Simulation summary

When IrCu3 (Pnma) is calculated with r2SCAN, the average volume per atom is 12.3 Å^3/atom.
When Mn7Ni9 (I4/mmm) is calculated with r2SCAN, the average volume per atom is 11.7 Å^3/atom.
When KGdTe2 (R-3m) is calculated with r2SCAN, the MFP below which phonons contribute 50% of κ_lat at 300 K (r²SCAN, BTE) is 18.5 nm, the four-phonon contribution to the total scattering rate of heat-carrying phonons at 300 K (BTE, r2SCAN) is 13.6 % and the κ_L/κ_L,bulk for a grain size of 50 nm (r2SCAN, 300 K) is 71 %.
When Sr2FeTaO6 (P21/c) (gap: G0W0, wavelength: 248, period: 100, width: 30, height: 150) is calculated with r2SCAN with the gap of VASP's G₀W₀@r2SCAN, with independent particles, the n (film, λ = 248 nm) is 2.51 and the film extinction coefficient at 248 nm is 1.15.
When SrLaTa2O3N3 (P1) is calculated with r2SCAN, the formation energy per atom is -2.42 eV/atom.
We ran r2SCAN on the (312) face of ordered CdTe0.2S0.8 (I-4) and found that its surface energy per unit area is 0.41 J/m^2.
We ran r2SCAN on YNiGe2 (Cmcm) and found that its √⟨v_F²⟩ is 5.82 10⁵ m/s, its ω_p,a is 4.99 eV, its plasma frequency for light polarized along b is 3.52 eV and its plasma frequency along the c axis is 4.83 eV.
We ran r2SCAN on perovskite BaUO3 (Pnma) and found that its formation energy per atom is -3.41 eV/atom. When BaUO3 (phase not stated) is measured, the formation enthalpy is -1690 kJ/mol (single crystal, 298.15 K, selected value from critical review).